4H-silicon carbide (P6₃mc, no. 186), palladium at the carbon position (Pd_C), 4H polytype, C(h) site, q = +2, no phonon-carrier scattering, defect concentration 1×10²⁰ cm⁻³; HSE06 (partly with r²SCAN force constants) + T-matrix and Boltzmann transport (remark: the same calculation in r2SCAN missed its lab check on dopants that give free carriers; the defect's scattering is probably a little low; from a small supercell, whose images affect the defect strongly); average phonon-defect scattering rate at 2 THz: 88 ns⁻¹; average phonon-defect scattering rate at 3 THz: 10 ns⁻¹; average phonon-defect scattering rate at 4 THz: 11 ns⁻¹; average phonon-defect scattering rate at 6 THz: 29 ns⁻¹; average phonon-defect scattering rate at 8 THz: 90 ns⁻¹; average phonon-defect scattering rate at 12 THz: 120 ns⁻¹